Simulation summary

crystal  space group  functional  result
BaCaCl4  Pmc2_1, orthorhombic  r²SCAN+rVV10  calculated density 3.40 g/cm³; energy relative to competing phases 33 meV atom⁻¹; E_coh 4.50 eV per atom
DyNiO3  Pnma  PBE  calculated density 8.31 g/cm³; energy relative to competing phases -20 meV atom⁻¹; density of states at the Fermi level 0.17 per eV per atom
O3-sodium chromite  -  r2SCAN  calculated density 4.39 g/cm³; energy relative to competing phases -150 meV atom⁻¹; E_coh 4.85 eV per atom
NbMoSe4  Pm  r²SCAN+rVV10  calculated density 6.56 g/cm³; energy relative to competing phases 13 meV atom⁻¹; E_coh 4.80 eV per atom